- MnBr2 (P-3m1): r2SCAN+U+rVV10 maximum local magnetic moment 4.55 μ_B, net magnetization 0.37 T, FM stabilisation energy against the most favourable competing order -22 meV per magnetic atom; vs experimental value: MnBr2 (CdI2 type, P-3m1): ordered moment 5 μB (for Mn)